H$_{3}$C-Si-Si(O)(O)-OH dimer structure / VASP (PBE, half hole) / O 1s XPS peak shift: 0.89 eV / left-atom Si 2p core level shift: 0.56 eV / Si 2p core-level shift of the right atom: 2.96 eV
WC on a 1.4 nm/0.7 nm HfO$_{2}$/SiO$_{2}$ gate dielectric (3 N in the O plane) / GGA-PBEsol / ideal work of separation: 6.99 J m-2
ThNiBC (space group P4/nmm, tetragonal) / r2SCAN meta-GGA / ΔH$_{f}$: -0.57 eV/atom
Pb$_{2}$I$_{3}$Br (space group R3m, rhombohedral) / r2SCAN+rVV10 / average volume per atom: 40.1 Å^3/atom
Si(NH)–O–Si dimer capped with NC on the left and H on the right (−1% strain) / VASP (PBE, half hole) / N 1s XPS peak shift: -0.64 eV / left-atom Si 2p core level shift: 1.59 eV
Pd$_{2}$CuAg$_{5}$ (space group P4/mmm, tetragonal), (001) slab / r2SCAN meta-GGA (remark: on the second side of (001), nearest to Ag) / DFT-r2SCAN reaction barrier for H$_{2}$ dissociation starting from the free molecule and clean surface: 1.05 eV / DFT-r2SCAN energy of side-by-side H$_{2}$ dissociation products: 0.51 eV / E$_{TS}$ for H$_{2}$ dissociation in r2SCAN: 1.05 eV
Zr4Te3 (space group C2/m), (101) surface / r2SCAN+rVV10 / WF: 3.75 eV
SiH$_{2}$Cl$_{2}$ at a reaction temperature of 200 °C / our DFT code (PBE-D3) / transition-state (TS) energy for the reaction on oxide: 0.39 eV / reaction energy on the oxide surface: -0.26 eV / log10 of the selectivity toward oxide: -4.72 / log10 of the exposure required for full coverage of the hole, in Pa·s: 1.54
TlBiF$_{8}$ (space group P1, triclinic) / HSE06 hybrid DFT / theoretical electronic band gap: 3.29 eV
Ca$_{2}$PN$_{3}$ (space group Cmce, orthorhombic) / an estimate of Eu²⁺'s light (r2SCAN+U ΔSCF and a learned potential's force constants, scaled to measurement) / estimated E$_{em}$(Eu²⁺, 5d → 4f): 1.44 eV
Sb in Si(001) at +0.5% strain under Br at Δμ = −0.5 eV / r2SCAN meta-GGA / surface energy γ: 0.829 J m-2 / Δμ at which the surface clears: -1.08 eV / distance in μ from phase coexistence: 0.57 eV
Li$_{3}$LaAs$_{2}$ (space group P-3m1, trigonal), face: (0 0 1) / r2SCAN, with faces that a learned potential relaxed and DFT didn't / energy of formation of a 5 nm nanocrystal based on surface slabs optimised with an ML potential instead of DFT: -1.056 eV/atom
CsLaRh₄As₄ (space group P4/mmm, no. 123) / GGA-PBEsol / ΔH$_{f}$: -0.75 eV/atom
NaLuS$_{2}$ (space group R-3m, rhombohedral), phosphorus dopant on a sulfur site ($\mathrm{P_{S}}$) / r2SCAN, against HSE06's band edges / acceptor level position above E$_{v}$: 1.32 eV / deepest defect level measured from the nearest band edge: 1.32 eV
ThPoO (space group P4/nmm, tetragonal) / r2SCAN meta-GGA / theoretical electronic band gap: 0.96 eV
Ba$_{2}$Mg$_{2}$Bi$_{2}$O (space group I4/mmm, tetragonal) / r2SCAN+rVV10 / average volume per atom: 28.0 Å^3/atom